DFT results

With DFT-PBE, we obtain for BiTaK2O6 [Fm-3m, cubic] (remark: doubtful: the cell and its end members may not have kept one structure) an energy relative to the composition-weighted average of KTaO3 and KBiO3 in their Pm-3m forms of 7.625 meV/atom.